{"compound": "LaIn2ScO6", "space_group": "P1", "method": "r2SCAN", "volume per atom [Å³/atom]": 14.1}
{"compound": "LuBiO3", "space_group": "Pnma", "method": "HSE06", "volume per atom [Å³/atom]": 14.5}
{"compound": "TiMnTe8", "space_group": "P422", "method": "rev-vdW-DF2", "volume per atom [Å³/atom]": 28.6}
{"compound": "Cu2ScAlS2Se2", "space_group": "C2", "method": "PET-OMat-S (machine-learned potential)", "volume per atom [Å³/atom]": 21.5}
{"compound": "Hf2GaN", "space_group": "R3m", "method": "PBEsol", "volume per atom [Å³/atom]": 15.2}
{"compound": "U2Co2Sn", "space_group": "P4/mbm", "method": "PBEsol", "volume per atom [Å³/atom]": 17.5}
{"compound": "Y4Pd2Ag", "space_group": "R-3m", "method": "PET-OMat-S (machine-learned potential)", "volume per atom [Å³/atom]": 25.0}
{"compound": "NiRh3Al8", "space_group": "Pm-3m", "method": "mBEEF", "volume per atom [Å³/atom]": 15.9}